{"compound": "wz-AlN with a cation-site La concentration of 16.7%", "system": "zero stress, single Al40La8N48 SQS, homogeneous polarization switching via the nonpolar h-BN-like phase", "method": "HSE06 on r²SCAN+rVV10 geometries", "computed electronic band gap (at the transition state) [eV]": 2.87}
{"compound": "polar Pca2₁ phase of ZrO2 with 6.25 cat.% Gd and compensating vacancies on 1.56% of O sites", "system": "stress-free, single Zr30Gd2O63 special quasirandom structure, collective polarization reversal through the Pbcm intermediate with oxygen crossing the cation planes", "method": "HSE06 on r²SCAN+rVV10 geometries", "remark": "4f levels left out", "computed electronic band gap (at the transition state) [eV]": 4.63}
{"compound": "multilayer WS2 (layers: 5, stacking: AbA BcB AbA BaB AbA)", "system": "stacking sequence read from the bottom up, capital letters denote anions", "method": "rev-vdW-DF2 with spin-orbit coupling", "remark": "not checked against measurements", "computed electronic band gap [eV]": 0.98}
{"compound": "tetragonal (P42/nmc) Hf0.5Zr0.5O2 with Mg on 3.12% of the cation sites and compensating vacancies on 1.56% of the O sites", "system": "clamped to the polar phase's (001) plane at -3% biaxial strain, in its own lowest orientation, one quasi-random Zr16Hf15MgO63 cell", "method": "HSE06 on r²SCAN+rVV10 geometries", "remark": "not checked against measurements", "computed electronic band gap (counting any defect levels) [eV]": 5.65}
{"compound": "non-polar orthorhombic Hf0.5Zr0.5O2 (space group Pbcn)", "system": "film constrained in plane to the (001) net of the polar phase, biaxially strained by -2%, own lowest-energy orientation, alloy modeled by one Hf16Zr16O64 SQS", "method": "DFT-r2SCAN", "remark": "not checked against measurements", "computed electronic band gap [eV]": 5.14}
{"compound": "(Gd, Ce)-codoped ZrO2 in the antipolar Pbca structure (6.25% and 3.12% cation substitution, respectively, with compensating vacancies at 1.56% of O sites)", "system": "no applied stress, one SQS realization with cell contents Zr29Gd2CeO63", "method": "HSE06 on r²SCAN+rVV10 geometries", "remark": "not checked against measurements; 4f levels left out", "computed electronic band gap (counting any defect levels) [eV]": 3.90}
{"compound": "polar Pca2₁ phase of HfO2 with 6.25 cat.% Ca and compensating vacancies on 3.12% of O sites", "system": "no applied stress, one SQS realization with cell contents Hf30Ca2O62", "method": "DFT-HSE06", "remark": "not checked against measurements", "computed electronic band gap (counting any defect levels) [eV]": 5.21}
{"compound": "antipolar Pbca-HfO2 with 12.5% of the host cations replaced by erbium and 3.12% of the oxygen sites left vacant to compensate", "system": "no applied stress, one SQS realization with cell contents Hf28Er4O62", "method": "DFT (LDA)", "remark": "not checked against measurements; 4f levels left out", "computed electronic band gap (counting any defect levels) [eV]": 3.84}
{"compound": "tetragonal (P42/nmc) Hf0.5Zr0.5O2 with Si on 6.25% of the cation sites", "system": "clamped to the polar phase's (001) plane at -1% biaxial strain, in its own lowest orientation, one quasi-random Hf15Zr15Si2O64 cell", "method": "HSE06 on r²SCAN+rVV10 geometries", "remark": "not checked against measurements; the tetragonal cell is distorted, and is tetragonal only on average", "computed electronic band gap (counting any defect levels) [eV]": 5.88}
{"compound": "antipolar Pbca-ZrO2 with 3.12% of the host cations replaced by zinc and 1.56% of the oxygen sites left vacant to compensate", "system": "no applied stress, one SQS realization with cell contents Zr31ZnO63", "method": "HSE06 on r²SCAN+rVV10 geometries", "remark": "not checked against measurements", "computed electronic band gap (counting any defect levels) [eV]": 5.11}
{"compound": "wurtzite Al0.67Sc0.33N with B on 16.7% of the cation sites", "system": "stress-free, one quasi-random Al24Sc16B8N48 cell", "method": "DFT-HSE06", "remark": "this method missed its lab check", "computed electronic band gap (counting any defect levels) [eV]": 3.44}
{"compound": "rs-Al0.67Sc0.33N doped with 2.08 cation% Mg and 2.08 anion% O", "system": "no applied stress, one SQS realization with cell contents Al31Sc16MgN47O", "method": "DFT-PBEsol", "remark": "the same calculation in HSE06 missed its lab check", "computed electronic band gap (counting any defect levels) [eV]": 1.31}
{"compound": "wurtzite Al0.75Sc0.25N with Be on 18.8% of the cation sites and compensating vacancies on 6.25% of the N sites", "system": "stress-free, one quasi-random Al27Sc12Be9N45 cell, uniform polarization reversal through the layered hexagonal structure", "method": "HSE06 on r²SCAN+rVV10 geometries", "computed electronic band gap (at the transition state) [eV]": 2.65}
{"compound": "a 5-layer stack of BN in Ab Bc Ca Bc Ca stacking", "system": "sites lettered from the bottom, anions in capitals", "method": "rev-vdW-DF2 with spin-orbit coupling", "remark": "not checked against measurements", "computed electronic band gap [eV]": 4.13}
{"compound": "wz-GaN with a cation-site Y concentration of 8.33%", "system": "(0001) film, +3% biaxial strain, one Ga44Y4N48 SQS", "method": "HSE06 on r²SCAN+rVV10 geometries", "remark": "this method missed its lab check", "computed electronic band gap (counting any defect levels) [eV]": 2.76}
{"compound": "Ruddlesden-Popper Sr2TiO4 with 2 Pb for Sr in 4 formula units", "system": "lowest arrangement found, stress-free, space group P-1", "method": "HSE06 on r²SCAN+rVV10 geometries", "remark": "not checked against measurements", "computed electronic band gap [eV]": 2.60}
{"compound": "perovskite-phase SrTiO3 with Ba occupying 3 of the Sr sites in 4 formula units", "system": "lowest arrangement found, (110) film at -2% biaxial strain, space group Pmm2", "method": "HSE06 on r²SCAN+rVV10 geometries", "remark": "not checked against measurements; for one orientation of the dopants", "computed electronic band gap [eV]": 3.51}
{"compound": "orthorhombic Pca2₁ HfO2", "system": "εxx = εyy = +2% referred to the polar phase's (101) plane, this phase's own lowest-energy orientation", "method": "HSE06 on r²SCAN+rVV10 geometries", "remark": "not checked against measurements", "computed electronic band gap [eV]": 6.07}
{"compound": "zinc blende AlN co-doped with 25% Ca and 12.5% Ta on the cation sites", "system": "no applied stress, one SQS realization with cell contents Al30Ca12Ta6N48", "method": "HSE06 on r²SCAN+rVV10 geometries", "remark": "this method missed its lab check", "computed electronic band gap (counting any defect levels) [eV]": 2.62}
{"compound": "cerium-doped tetragonal-phase HfO2 (P42/nmc), doping level 6.25% of cation sites", "system": "film constrained in plane to the (111) net of the polar phase, biaxially strained by -3%, own lowest-energy orientation, alloy modeled by one Hf30Ce2O64 SQS", "method": "r²SCAN+rVV10", "remark": "not checked against measurements; the tetragonal cell is distorted, and is tetragonal only on average", "computed electronic band gap (counting any defect levels) [eV]": 2.45}
{"compound": "polar Pca2₁ phase of HfO2 with 6.25 cat.% Y and 6.25 cat.% Ta", "system": "(001) film, -2% biaxial strain, one Hf28Y2Ta2O64 SQS", "method": "DFT (LDA)", "remark": "not checked against measurements", "computed electronic band gap (counting any defect levels) [eV]": 3.71}
{"compound": "polar Pca2₁ phase of HfO2 with 12.5 cat.% Al and compensating vacancies on 3.12% of O sites", "system": "(111) film, -2% biaxial strain, one Hf28Al4O62 SQS", "method": "HSE06 on r²SCAN+rVV10 geometries", "remark": "not checked against measurements; a more distorted form of the stress-free polar phase is lower", "computed electronic band gap (counting any defect levels) [eV]": 5.37}
{"compound": "layered hexagonal (held flat) AlN with Y on 25% of the cation sites", "system": "stress-free, one quasi-random Al36Y12N48 cell", "method": "r²SCAN+rVV10", "remark": "the same calculation in HSE06 missed its lab check", "computed electronic band gap (counting any defect levels) [eV]": 2.05}
{"compound": "monoclinic P21/c Hf0.5Zr0.5O2 with 6.25% cation-site Cd doping and 3.12% of O sites vacant for charge compensation", "system": "no applied stress, one SQS realization with cell contents Hf15Zr15Cd2O62", "method": "DFT-HSE06", "remark": "not checked against measurements", "computed electronic band gap (counting any defect levels) [eV]": 5.17}
{"compound": "180° domain boundary on (10-10) in wurtzite ZnS", "system": "IDB* model of the zigzag inversion domain boundary, ε11 = ε22 = -4% (3 = polar axis)", "method": "HSE06 on r²SCAN+rVV10 geometries", "remark": "not checked against measurements; small changes of the gap are unreliable", "computed electronic band gap (of a single domain, on the supercell's k-mesh) [eV]": 3.28, "computed electronic band gap (with the walls, on the supercell's k-mesh) [eV]": 3.36, "E_VBM − E_VBM(single domain) [eV]": -0.01, "CBO relative to a single domain [eV]": 0.07}
{"compound": "monoclinic P21/c ZrO2 with 6.25% cation-site Mg doping and 3.12% of O sites vacant for charge compensation", "system": "film constrained in plane to the (001) net of the polar phase, biaxially strained by -2%, own lowest-energy orientation, alloy modeled by one Zr30Mg2O62 SQS", "method": "HSE06 on r²SCAN+rVV10 geometries", "remark": "not checked against measurements", "computed electronic band gap (counting any defect levels) [eV]": 5.29}
{"compound": "antipolar Pbca-HfO2 with 6.25% of the host cations replaced by ytterbium and 1.56% of the oxygen sites left vacant to compensate", "system": "no applied stress, one SQS realization with cell contents Hf30Yb2O63", "method": "r²SCAN+rVV10", "remark": "not checked against measurements; 4f levels left out", "computed electronic band gap (counting any defect levels) [eV]": 3.92}
{"compound": "zinc-blende-type Al0.83Sc0.17N alloyed with La at a cation fraction of 2.08%", "system": "no applied stress, one SQS realization with cell contents Al39Sc8LaN48", "method": "r²SCAN+rVV10", "remark": "the same calculation in HSE06 missed its lab check", "computed electronic band gap (counting any defect levels) [eV]": 3.02}
{"compound": "anatase TiO2 with 2 B for Ti and 1 O vacancy in 12 formula units", "system": "lowest arrangement found, stress-free, space group P1", "method": "DFT-PBEsol", "remark": "not checked against measurements", "computed electronic band gap [eV]": 2.43}
{"compound": "Al-doped orthorhombic Pbcn HfO2 with 6.25% of cation sites doped and charge-compensating O vacancies on 1.56% of O sites", "system": "film constrained in plane to the (001) net of the polar phase, biaxially strained by -1%, own lowest-energy orientation, alloy modeled by one Hf30Al2O63 SQS", "method": "HSE06 on r²SCAN+rVV10 geometries", "remark": "not checked against measurements", "computed electronic band gap (counting any defect levels) [eV]": 5.56}
{"compound": "charge-compensated Y/Ge co-doped polar orthorhombic HfO2 (Pca2_1) with Y on 12.5% and Ge on 6.25% of cation sites and vacancies on 3.12% of O sites", "system": "σ = 0, one Hf26Y4Ge2O62 SQS supercell, coherent polarization reversal with polar/spacer layer exchange", "method": "HSE06 on r²SCAN+rVV10 geometries", "computed electronic band gap (at the transition state) [eV]": 5.40}
{"compound": "Sr-Si co-doped wurtzite AlN with 8.33% Sr and 8.33% Si on the cation sites", "system": "no applied stress, one SQS realization with cell contents Al40Sr4Si4N48", "method": "r²SCAN+rVV10", "remark": "the same calculation in HSE06 missed its lab check", "computed electronic band gap (counting any defect levels) [eV]": 3.35}